The reaction O-In(NMe2)2* + NH3 → O-In(NH2)(NMe2)* + HNMe2 (co-reactant's ligand exchange; following O-H* + In(NMe2)3 → O-In(NMe2)2* + HNMe2; the grafted In is bonded to one O and one OH of the surface) on α-cristobalite SiO2(101) with 4.9 single silanols per nm² (1.63 nm² cell) was studied in RPBE//r2SCAN+rVV10 (remark: r2SCAN+rVV10 missed its lab check on barriers; a barrierless path may exist; a higher saddle may lie on the way; a lower path may exist; the saddle covers only a later part of the step; the starting surface has a lower form), where its intrinsic activation energy (adsorbed state to transition state) equals 0.00 eV and its E(TS) − E(separated reactants) equals -0.36 eV.